{"compound": "Al segregated at the Σ9 (221)[1-10] symmetric tilt grain boundary in fcc Rh", "system": "replacing the least crowded rhodium atom, one solute atom for every 0.87 nm²", "method": "DFT-r2SCAN", "remark": "this method missed its lab check", "segregation energy relative to a substitutional site in bulk Rh (negative = favorable segregation) [eV]": 0.07}